DFT results

r2SCAN predicts that lead on the germanium site at the undissociated screw dislocation in germanium in Fd-3m (Burgers vector 1/2⟨110⟩, line along ⟨110⟩, core structure: glide set, reconstructed with a double period, one defect per 16.1 Å of line) has a distance from Pb to its nearest atom (at the core, charge 0) of 2.66 Å, a Löwdin charge of Pb (at the core, charge 0) of 0.17 e, a distance of its best site from the core's centre (charge 0) of 2.9 Å and an excess Voronoi volume of its best site in the clean core (charge 0) of 5.4 %.